A surface O atom (bonded to 2 H and La; donating an H bond to O; 0.7 Å above the adsorbate-free surface's top heavy atom) beside reacted SiHCl3 (split into Cl2HSi (on O) and Cl (on La)) on hydroxyl-covered hexagonal La$_{2}$O$_{3}$(0001) bearing 10.0 OH groups per square nanometer (coverage 0.83 per nm²) was studied in PBEsol ΔSCF on r²SCAN+rVV10 geometries (remark: its lab check passed, but had no case like this; one of several forms of this termination; the surface is metastable, as it has a lower form; other products may be lower; a little less sure, as it converged slowly), where its O 1s binding energy (referenced to the vacuum level of the adsorbate-free surface, calibrated to one measured line) equals 536.04 eV.

Within HSE06 ΔSCF on r²SCAN+rVV10 geometries, a surface Ge atom (bonded to 3 Ge, and to Hf of the adsorbate; 0.2 Å below the adsorbate-free surface's top heavy atom; one of 2 alike) beside intact adsorbed Hf(NMe2)4 on bare (100)-oriented germanium surface with asymmetric dimers in a primitive (2×2) pattern (coverage 0.78 per nm²) (remark: its lab check passed, but had no case like this; a 3p hole stands in for the 3d one) is found to have a Ge 3d5/2 binding energy (referenced to the vacuum level of the adsorbate-free surface, calibrated to one measured line) of 33.28 eV and a Ge 3d5/2 binding energy shift relative to the substrate peak of -0.55 eV.

SiH$_{2}$I$_{2}$* → SiH$_{2}$I* + I* on Si-terminated C54-TiSi$_{2}$(111) with preadsorbed CH$_{3}$ at 10.3 nm⁻² (1.36 nm² cell) was studied in harmonic transition-state theory on rev-vdW-DF2 (remark: this method missed its lab check on clean surfaces' barriers; the surface itself rearranges; the layer rearranges into a lower form than its reference; the layer has a lower arrangement that the search missed; counts from the reactant's rearranged layer; may include a further rebuilding of the surface; the barrier may be too low, as DFT didn't follow the whole path), where its log10 k$_{fwd}$ (s⁻¹) at 200 °C equals -4.6, its log10 k$_{fwd}$ (s⁻¹) at 300 °C equals -1.4 and its log10 k$_{fwd}$ (s⁻¹) at 400 °C equals 0.9.

Within rev-vdW-DF2, the elementary step Al(CH$_{3}$)Cl$_{2}$* → Al(CH$_{3}$)Cl* + Cl* on the Al/Cu-terminated η2-CuAl(001) surface, with cell axes ordered b < c < a is found to have a d$_{TS}$(Al-Cl), breaking bond of 3.48 angstrom, a magnitude of the imaginary frequency at the transition state in the rigid-slab approximation of 75 cm⁻¹, a net Bader charge on the adsorbate in the activated complex of -1.34 e and a ΔZPE‡ (forward) of -0.02 eV.

A complex of a Ge atom occupying an Al lattice site and an Y atom occupying an Al lattice site in alpha-Al$_{2}$O$_{3}$ (R$\bar{3}$c) (charge 0, spin 1/2, about C3 symmetry, nucleus: Al with 6 O at 1.83 to 2.00 Å, 3.6 Å from the atom with the most spin, mean of 3 alike) was studied in r²SCAN on HSE06 geometries (remark: this charge is never the stable one), where its ²⁷Al quadrupolar coupling constant equals 3.00 MHz and its spin density integrated over the atom's Voronoi cell equals 0.003 electrons.

cyclo[C(CH$_{2}$CH$_{3}$)CH$_{2}$CH$_{2}$CH$_{2}$CH$_{2}$]* → cyclo[C(CH$_{2}$CH$_{3}$)CH$_{2}$CH$_{2}$CH$_{2}$CH]* + H* on Rh(100) was studied in optB88-vdW//rev-vdW-DF2 (remark: the same calculation in rev-vdW-DF2 missed its lab check), where its intrinsic activation energy of the surface step, from the adsorbed reactant equals 0.13 eV.

The removal of one surface atom as H2O(g) on hydroxylated m-HfO$_{2}$(001) (7.6 bridging OH/nm²) after adsorption of 0.9 HCl/nm² (1.05 nm² cell) was studied in rev-vdW-DF2//r²SCAN+rVV10 (remark: not checked against measurements; an upper bound), where its lowest-energy removal cost among the sites examined, any ligands taken off the surface equals 1.70 eV.

Within DFT-r2SCAN, the substitutional-interstitial Ru-N pair (Ru on the Cu site) in Al$_{2}$Cu (I4/mcm) (θ phase structure, 96-site supercell, 3.22 Å apart, sharing 2 host neighbours, N beside 4 Al) (remark: not checked against measurements) is found to have an E$_{b}$ (positive if bound) of -0.133 eV.